When CoCuAuNi2 (space group P4mm) (+1.6% biaxial strain in the (001) plane, other dimensions held) is calculated with HSE06 hybrid DFT (remark: doubtful: the cell isn't fully relaxed), the computed electronic band gap is 0.00 eV.
When Na2H4GaO4Cl (space group P4/nmm) is calculated with HSE06 hybrid DFT, the computed electronic band gap is 6.12 eV.
When Cd3Be2Te5 (space group R3m) is calculated with DFT (PBEsol), the computed electronic band gap is 1.05 eV.
When Ge6 Na1 (space group Cmcm) is calculated with HISS, the computed electronic band gap is 0.00 eV.
When Ca1 Mn7 O12 (space group Im-3) is calculated with HSE06 hybrid DFT (remark: not the ground state), the computed electronic band gap is 0.00 eV.
When Ag1 K5 O2 Pd1 (space group P4/mmm) (+2% axial strain along [001] at fixed cross-section) is calculated with HSE06 hybrid DFT, the computed electronic band gap is 0.98 eV.
When BaSrSc4O8 (space group P-31m) is calculated with DD-r2SCANH, the computed electronic band gap is 6.81 eV.
We ran HSE06 hybrid DFT on Al1 Ni7 (space group I4/mmm) and found that its computed electronic band gap is 0.00 eV.
When Ge3 Pt7 Si1 (space group P-6m2) is calculated with HSE06 hybrid DFT, the computed electronic band gap is 0.00 eV.
When La2 Nb2 O9 Si1 (space group C2/m) is calculated with DFT (PBEsol), the computed electronic band gap is 0.23 eV.
When V3Re4 (space group R-3) is calculated with DFT (PBEsol), the computed electronic band gap is 0.00 eV.
We ran DFT (PBEsol) on Ni1 V4 (space group Fmmm) and found that its computed electronic band gap is 0.00 eV.